Calculated properties

a-InGaZnO (In:Ga:Zn = 2:1:3), O atom (of a hydroxyl; neighbours Zn at 2.06 Å (which has 4 O), In at 2.28 Å (5 O), In at 2.38 Å (5 O); H at 0.981 Å; 0.98 Å from the defect) at interstitial H (charge +1; as a hydroxyl; nearest metals Zn at 2.4 Å, In at 2.7 Å, In at 2.7 Å, Zn at 2.9 Å and Zn at 3.0 Å), 1 eV smearing, energy calibration from the experimental ZnO peak position by r2SCAN with a full core hole (remark: not checked against measurements; a learned potential made the glass) → peak cross-section of the O K-edge absorption (1st of 2 peaks) 1.12 Mb, peak cross-section of the O K-edge absorption (2nd of 2 peaks) 1.25 Mb